Computed values

PET-OMat-S (machine-learned potential) predicts that AlTi3W2 (P4/mmm) has a stiffness matrix element C44 of 42.21 GPa, a ν_VRH of 0.370, a polycrystalline P-wave velocity of 4.732 km s⁻¹, a S-wave velocity of the polycrystalline material of 2.152 km s⁻¹ and a θD from elastic constants of 285.4 K.